Mn1 Pd1 Te2(11$\bar{2}$0) surface (P$\bar{3}$m1), 4.1 Å slab by PBEsol → average nearest-neighbour interatomic distance 2.628 Å, film thickness measured between the outermost atomic centers 2.642 Å, minimum interatomic distance 2.616 Å
Hf3ZrN4 (Pm-3m) by WC → electronic density of states near the Fermi level (within about 0.4 eV) 0.299 states/eV per atom
Ge6 Si1 Sn5 (P31m) by PW91 → calculated bandgap 0.00 eV
tetragonal rutile VO$_{2}$(001) surface, 4.3 Å slab by vdW-DF2 → net spin moment 0.11 Bohr magnetons per atom
Nb1 O6 Pb2 Sc1 (Amm2), nitrogen substituting for oxygen (next to 1 Nb, 1 Pb and 1 Sc), 16.7% N substitution by BLYP (remark: doubtful: the moment doesn't fit the electron count, so bands are partly filled on this k-mesh) → total spin moment m$_{s}$ of the cell 0.889 Bohr magnetons, largest local spin magnetic moment μ$_{spin}$ 0.522 Bohr magnetons
Cu1 Ge1 La1 (P6$_{3}$/mmc) by PBEsol → cell parameter a 4.280 Å, lattice constant c 8.026 Å, density 7.174 g/cm^3, average nearest-neighbour interatomic distance 2.708 Å, minimum interatomic distance 2.471 Å
Au1 Ga1 Se1 Te1(11$\bar{2}$0) surface (R3m), 6.4 Å slab by PBEsol → electron affinity (EA) 4.64 eV
Sb2 Te3 (R$\bar{3}$m), freestanding sheet, 1-layer-thick film by PBE+D3(BJ) → calculated bandgap 0.76 eV [experiment: bulk Sb2 Te3 (rhombohedral, R-3m): band gap 0.3 eV]